Task: estimate the rev-vdW-DF2 result for the decomposition of chemisorbed or physisorbed Hf(NH2)I2 to surface-bound Hf(NH2)I and I on Hf/N-terminated HfN(100).
Answer: Hf-I distance in the transition state (breaking bond) 3.50 Å, magnitude of the transition state's imaginary frequency (rigid slab) 25 cm-1, net Bader charge on the adsorbate in the transition state -0.70 e and zero-point correction to the forward barrier 0.00 eV